compound, symmetry, functional, cell volume per atom [Å³/atom]
Al₂InN₄Y, Pmmm, PET-OMat-S (machine-learned potential), 11.6